Crystal, Symmetry, Case, Theory, Remark, Result
"hydrogen-passivated (2×1) reconstruction of the silicon (001) surface, outside the reaction site", -, "reaction SnCl4(g) → SnCl3* + Cl* (dissociative adsorption) at neighbouring atoms of two dimers in one row (bare Si and bare Si), in-plane supercell area 2.36 nm²", ωB97M-V//r²SCAN+rVV10, not checked against measurements, reaction energy (from the separated reactants to the product) -3.82 eV
hydroxylated wurtzite ZnO(0001) with a bridging OH density of 5.6 × 10¹⁴ cm⁻², -, "surface Zn atom (bonded to 3 O, and to O of the adsorbate; 1.2 Å below the adsorbate-free surface's top heavy atom) beside reacted EtOH (split into C2H5O (on Zn) and H (on O)), θ = 0.92 nm⁻²", PBEsol ΔSCF on r²SCAN+rVV10 geometries, "the slab has an unscreened polarization field; the slab's own field lowers the top's lines by roughly 0.2 eV against the substrate's; its calibration, in a metal, may not carry over; other products may be lower", "core-level Zn 2p3/2 binding energy (from the vacuum level of the adsorbate-free surface, calibrated to one measured line) 1024.14 eV"
substitutional Sb at a top-layer Si site of the Si-terminated Mo3Si(110) surface, -, -, rev-vdW-DF2, this method missed its lab check on pure metals, "substitution energy (Sb taken from gaseous SbH3 minus 3/2 H2, Si returned to solid Si) -1.96 eV; segregation energy (from the like site 3.2 Å deep, negative if this site is favored) -2.34 eV"
an O vacancy in amorphous In-Ga oxide (In:Ga = 2:1), -, "30 sampled sites that can trap electrons, Fermi level at the conduction band minimum", DFT-r2SCAN, a learned potential made the glass; not checked against measurements, share of sites whose stable charge is +2 97 %; share of sites whose stable charge is 0 3 %
low-density non-crystalline InGaZnO4 (mass density 5.53 g/cm³), -, "In atom (bonded to 5 O; 3.12 Å from the defect) at interstitial H (charge +1; as a hydroxyl; nearest metals In at 2.6 Å, In at 2.6 Å, Ga at 2.8 Å, Zn at 3.1 Å and In at 3.1 Å)", DFT-r2SCAN, "such values missed their lab check, which had only other elements; a learned potential made the glass; includes a lasting rearrangement of the glass", quadrupole coupling C_Q of ¹¹⁵In -162 MHz; field-gradient asymmetry η 0.61
Mo, "Im-3m, No. 229", "free-standing wire, 1.27 nm across and running along [110],, 36-atom repeat unit", PBEsol on rescaled r²SCAN geometries, -, density of states at the Fermi level 0.989 states/(eV atom)
orthorhombic Ta3N5, -, "substitutional phosphorus impurity at the tantalum site (P_Ta), occupying 8f with 6 N neighbours at an average 2.09 Å", r²SCAN with HSE06 band edges, -, transition level above valence band (+4/+3) 0.88 eV; transition level below conduction band (+4/+3) 1.39 eV
hydroxylated m-HfO2(-111) slab with 2.3 singly coordinated and 2.3 bridge-bonded OH groups per nm² of surface, -, "surface Hf atom (bonded to 6 O, and to Cl of the adsorbate; 1.8 Å below the adsorbate-free surface's top heavy atom; one of 3 alike) beside reacted ZrCl4 (split into Cl3Zr (on Hf and O) and Cl (on Hf)), θ = 0.76 nm⁻²", HSE06 ΔSCF on r²SCAN+rVV10 geometries, "its lab check passed, but had no case like this; other products may be lower; less sure for a transition metal in a compound", core-level Hf 4f7/2 binding-energy shift (relative to the substrate's own line) 0.10 eV
"In-Ga-Zn oxide (amorphous, 2:2:1 metal atomic ratio)", -, "O atom (bonded to 1 In and 2 Ga at 1.82 to 2.05 Å), undefected host, quenched structure no. 3", DFT-r2SCAN, such values missed their lab check; a learned potential made the glass, quadrupole coupling C_Q of ¹⁷O 5.20 MHz; field-gradient asymmetry η 0.28
"In-Ga-Zn oxide (amorphous, 1:1:2 metal atomic ratio)", -, "In atom (with a share of the trapped electrons; neighbours O at 2.16, 2.17, 2.19, 2.20 and 2.61 Å; nearest metal In at 2.96 Å; 3.96 Å from the defect) at an O vacancy holding one H (charge -1; as H on metal; the missing O was bonded to 1 In, 1 Ga and 2 Zn; nearest metals Zn at 1.9 Å, Zn at 1.9 Å, In at 2.5 Å, Ga at 2.9 Å and In at 3.4 Å)", r²SCAN ΔSCF, "not checked against measurements; a learned potential made the glass; it may ionize in a larger cell; metals trap two of the electrons, and in HSE06 such forms are almost never as stable as charge +1; includes a lasting rearrangement of the glass; without the cell's charged background, about 0.2 eV higher per unit of positive charge", core-level In 3d binding-energy shift (relative to its element's mean in the defect-free film) 0.00 eV
solid SbBr3, -, "molecular crystal, space group Pnma", rev-vdW-DF2, "this method missed its lab check on differences between like compounds; the crystal's bond lengths may be wrong, to judge by measurements; this functional's sublimation energies depend on the pseudopotentials", static sublimation energy (no vibrations) 87.6 kJ/mol; sublimation enthalpy at 298 K 82.7 kJ/mol; energy to separate the crystal into unrelaxed molecules 106.3 kJ/mol; energy change of a free molecule on relaxing from its shape in the crystal -18.8 kJ/mol
a-TiO2 with a surface OH coverage of 4.1 per nm², -, "reaction O-[C4H12NSi]* + Ti(NMe2)4 → O-Ti(NMe2)3* + [C4H12NSi]NMe2* (Ti(NMe2)4 = tetrakis(dimethylamido)titanium) at a full inhibitor layer of bis(dimethylamino)dimethylsilane (bound by SiMe2(NMe2)2 + H* → SiC4H12N* + C2H7N; 2.0 per nm²), in-plane cell area 1.46 nm²", r²SCAN+rVV10, "not checked against measurements; from a constrained structure, not a true saddle; one patch of a glass that a learned potential made; the true top may be higher", transition-state energy (relative to the separated reactants) 0.32 eV; activation barrier (from the adsorbed state) 1.20 eV
α-cristobalite SiO2(101) with 4.9 single silanols per nm², -, "Hf atom (in C10H11HfO; bonded to O and 10 C, and to O of the surface) of the adsorbed product of the step O-Hf(C5H5)2Cl* + H2O → O-Hf(C5H5)2(OH)* + HCl (earlier: HfCp2Cl2 binds at O-H and loses Cl as HCl), coverage 0.61 per nm²", r²SCAN ΔSCF on r²SCAN+rVV10 geometries, not checked against measurements; the product may have lower forms; less sure for a transition metal in a compound, core-level Hf 4f7/2 binding-energy shift (relative to Hf bonded to 2 Cl and 10 C in gaseous HfCp2Cl2) -0.24 eV; initial-state part of the Hf 4f7/2 shift (relative to Hf bonded to 2 Cl and 10 C in gaseous HfCp2Cl2) 0.14 eV; final-state (screening) part of the Hf 4f7/2 shift (relative to Hf bonded to 2 Cl and 10 C in gaseous HfCp2Cl2) -0.38 eV
CaZrO3 in its perovskite form, -, "epitaxial (001) film, +1% in-plane biaxial strain, P21/m symmetry, axes apc ≤ bpc", PBEsol on r²SCAN+rVV10 geometries, not checked against measurements, mean Born effective charge of Ca along a 2.45 e; mean Born effective charge of Ca along b 2.35 e; mean Born effective charge of Ca along c 2.44 e; mean Born effective charge of Zr along a 5.82 e; mean Born effective charge of Zr along b 5.73 e; mean Born effective charge of Zr along c 5.89 e
LiTaO3, "R3c, No. 161", "LiNbO3-type phase, stretched in the [10-11] direction under uniaxial stress conditions", RPBE, -, true tensile stress (at 1% tensile strain) 1.76 GPa; true tensile stress (at 2.5% tensile strain) 4.14 GPa; true tensile stress (at 5% tensile strain) 6.90 GPa; true tensile stress (at 6.2% tensile strain) 7.26 GPa
gaseous MoMeF, -, name: fluoro(methyl)molybdenum, ωB97X-D3(BJ), -, Hirshfeld charge on the Mo atom 0.51 e; Hirshfeld charge on the methyl ligand -0.20 e; Hirshfeld charge on the F atom -0.32 e; Hirshfeld spin population on the Mo atom 3.80; Hirshfeld spin population on the methyl ligand 0.10; Hirshfeld spin population on the F atom 0.10
gas-phase reaction Cr(CO)6 → Cr(CO)5 + CO, -, -, a collision-limit estimate on ωB97M(2)//PBE0-D3(BJ), not checked against measurements, log10 of an upper bound on the high-pressure rate constant in s⁻¹ (200 °C) -1.8; log10 of an upper bound on the high-pressure rate constant in s⁻¹ (300 °C) 1.8; log10 of an upper bound on the high-pressure rate constant in s⁻¹ (400 °C) 4.3
the reaction SiHN(C(CH3)(NCH3))(CH3)* → SiN(C(CH3)(NCH3))(CH3)* + H* on Ir(111), -, -, r²SCAN+rVV10//rev-vdW-DF2, not checked against measurements, reaction energy (each species adsorbed separately) 0.02 eV
bare Ru(0001), -, "surface Ru atom (bonded to 9 Ru, and to Si of the adsorbate; level with the adsorbate-free surface's top heavy atom; one of 3 alike) beside intact adsorbed SiF2, coverage 0.99 per nm²", r²SCAN ΔSCF on r²SCAN+rVV10 geometries, "its lab check passed, but had no case like this", "core-level Ru 3d5/2 binding energy (from the Fermi level, calibrated to one measured line) 279.58 eV; core-level Ru 3d5/2 binding-energy shift (relative to the substrate's own line) -0.41 eV; initial-state part of the Ru 3d5/2 shift (relative to the substrate's own line) -0.42 eV; final-state (screening) part of the Ru 3d5/2 shift (relative to the substrate's own line) 0.01 eV"
the reaction cyclo[C(C)CHCHCHCH]* + O* → cyclo[C(C)CCHCHCH]* + OH* on Rh(211), -, -, rev-vdW-DF2, this method missed its lab check, activation barrier from the separately adsorbed reactants 1.38 eV
Si40C44H60 model of a-SiC:H at 42 at% H, -, "reaction Si-Si + H2 → Si-H + H-Si of one molecule with one Si-Si bond, reaction at one typical bond 2.41 Å long, with 3 C and 1 Si around the attacked silicon and 3 C and 1 Si around the outgoing one, whose remaining bonds lie 100°, 104° and 118° from the reacting bond", r²SCAN+rVV10, the glass is a bond-switching model; other bonds change too; the highest of 4 saddles; the search may have missed a lower form, zero-point correction to the transition-state energy (relative to the free gas and the empty glass) 0.16 eV
interstitial O2 molecule in a-GaZnO with Ga:Zn = 1:5, -, mean over sites next to voids, DFT-r2SCAN, "a learned potential made the glass; not checked against measurements, and a related check on crystals missed", effective correlation energy U 0.16 eV
bare AlN(10-10), -, "F atom (bonded to Si; one of 2 alike) of intact adsorbed SiF4, coverage 1.08 per nm²", r²SCAN ΔSCF on r²SCAN+rVV10 geometries, "not checked against measurements; at best metastable, as a reacted form is lower", initial-state part of the F 1s shift (relative to F bonded to Si in gaseous SiF4) 1.07 eV
amorphous HfO2/monolayer WSe2 stack, -, O atom (bonded to 2 Hf at 1.94 to 1.98 Å with an angle of 109°; 3.0 Å from the defect's centre; 1.2 Å into the amorphous HfO2 from the interface) at an O dangling bond (backed by one Hf) with F in place of the O (charge 0; 1.3 Å into the amorphous HfO2 from the interface) in a stack, HSE06 ΔSCF on HSE06+D3(BJ) geometries, atoms' shifts narrowly missed their lab check; one small model of the interface, core-level O 1s binding-energy shift (relative to the mean line inside the amorphous HfO2 without the defect) -0.91 eV
gaseous W(OH)2, -, name: dihydroxotungsten, ωB97X-D3(BJ), a ground state's spin is unsure, W-O distance (center to ligand) 1.830 Å; O-W-O angle 180 degrees
the reaction OSiO* → SiO* + O* on Ru/Si-terminated CsCl-type RuSi(110), -, -, harmonic transition-state theory on rev-vdW-DF2, this method missed its lab check on barriers; a pose that displaces a surface atom is lower, "log10 of the backward rate constant in s⁻¹ (300 °C, per site at unit coverages) 9.3"
"In-Ga-Zn oxide (amorphous, 4:2:3 metal atomic ratio)", -, "O atom (bonded to 4 Zn at 1.91 to 1.97 Å), undefected host, quenched structure no. 3", r²SCAN with semicore states, "such values missed their lab check; a learned potential made the glass; the sign means little, as η is near 1", quadrupole coupling C_Q of ¹⁷O 1.98 MHz
Pca21-phase Hf0.5Zr0.5O2 doped with 6.25% Gd and 6.25% Ga (cation-site basis) and containing 3.12% compensating O vacancies (O-site basis), -, "zero external stress, one Hf14Zr14Gd2Ga2O62 SQS supercell, one domain, index 1 for the long axis and 3 for the polar axis, pointing along P relative to fluorite", DFT (LDA), not checked against measurements, elastic constant C44 73 GPa; elastic constant C55 69 GPa; elastic constant C66 106 GPa
gas-phase electron-impact dissociative ionization e + GeCl(NH2)2 → GeCl(NH2)⁺ + NH2 + 2e, -, -, ωB97M-V//ωB97X-D3(BJ), not checked against measurements, thermochemical threshold energy at 0 K 10.89 eV
"aqueous cleavage of the Zn-O bond of Zn(OH)(H2O)2-OZn(OH)(H2O)2 (a cluster model of an oxide of In, Ga, Zn or Sn, such as IGZO or ITO) by NH2OH (by its O)", -, "1 M etchant, 3 more waters treated explicitly, bond from the metal to the incoming group forms first", r²SCAN-D4/SMD//B3LYP-D4, "this method missed its lab check; the change with temperature is unreliable; the metal has fewer neighbors than in many solids, so may react far more easily than its film; the metal may hold too few waters; ωB97M-V's barriers on metals are below measured ones; forms with a further bridge, which can be much lower, were left out", "log10 of the Eyring rate per bond in s⁻¹ (80 °C, 1 mol/L of etchant) 7.3"
MgO, -, "substitutional phosphorus impurity at the magnesium site (P_Mg), charge state +1", DFT-r2SCAN, -, distance from P to O (the 3 nearest O) 1.73 Å; stretching force constant between P and O (the 3 nearest O) 7.6 eV/Å²; distance from P to O (the 4th to 6th nearest O) 2.49 Å; stretching force constant between P and O (the 4th to 6th nearest O) 0.1 eV/Å²
the reaction TaCp(CO)4* → TaCp(CO)3* + CO* on Al-terminated Al3Ta(110) precovered with 17.2 Al per nm², -, 1.86 nm² cell, optB88-vdW//rev-vdW-DF2, the same calculation in rev-vdW-DF2 missed its lab check on clean surfaces' barriers, "activation barrier from the adsorbed reactant 0.73 eV; energy of the transition state relative to the gas-phase reactant 0.05 eV; energy of the transition state less that on the clean surface, both relative to the gas 0.73 eV"